DFT results

Ba4Pd3 in I-43d, neutral Ba vacancy, 28-atom cell, Ba-rich | DFT (PBEsol) | defect formation energy: 1.8 eV
Ta5W3 in P4/mmm, neutral W-on-Ta antisite (site 1 of 3), 32-atom cell, Ta-rich | DFT (r2SCAN) | defect formation energy: 0.3 eV
ordered In0.25Al0.75P0.25As0.75 in Pm, #6, neutral vacancy on the arsenic sublattice (site 1 of 6), relative to the pure elements, supercell of 32 atoms | PET-OMat-S (machine-learned potential) | defect formation energy: 2.6 eV
La2PdSi3 in P6/mmm, #191, neutral lanthanum self-interstitial, relative to the pure elements, supercell of 24 atoms | hybrid DFT (HSE06) (remark: doubtful: it includes the strain energy of another functional's geometry) | defect formation energy: 4.3 eV
CsGaSe2 in C2, #5, neutral vacancy on the cesium sublattice, relative to the pure elements, supercell of 32 atoms | AM05 (remark: doubtful: it includes the strain energy of another functional's geometry) | defect formation energy: 3.7 eV
K4Ta3NbO12 in Im-3m, neutral O vacancy (next to 1 Nb and 1 Ta), 40-atom cell, from the pure elements | vdW-DF-C09 (remark: doubtful: it includes the strain energy of another functional's geometry) | defect formation energy: 6.2 eV
MgHfPt2Sb2 in Fdd2, #43, neutral antisite magnesium on the platinum sublattice, relative to the pure elements, supercell of 24 atoms | rev-vdW-DF2 (remark: doubtful: it includes the strain energy of another functional's geometry) | defect formation energy: 4.1 eV
Ga7P3AsSb3 in P1, neutral Ga vacancy (site 2 of 7), 42-atom cell, from the pure elements | r²SCAN+D4 (remark: doubtful: it includes the strain energy of another functional's geometry) | defect formation energy: 3.0 eV
AuCu7Sn8 in P2/m, #10, neutral interstitial hydrogen atom, relative to the pure elements, supercell of 32 atoms | DFT (r2SCAN) | defect formation energy: 0.9 eV
LaIrAs2 in R-3m, #166, neutral vacancy on the iridium sublattice, relative to the pure elements, supercell of 32 atoms | DFT (PBEsol) | defect formation energy: 2.9 eV
Al7PAs6 in R3m, #160, neutral antisite aluminum on the arsenic sublattice (site 5 of 6), relative to the pure elements, supercell of 42 atoms | DFT-LDA (remark: doubtful: it includes the strain energy of another functional's geometry) | defect formation energy: 3.7 eV
Mo3Zn in Pm-3n, #223, neutral interstitial oxygen atom, 32-site supercell, μ_Mo at the Mo-rich limit | vdW-DF2 (remark: doubtful: it includes the strain energy of another functional's geometry) | defect formation energy: 0.6 eV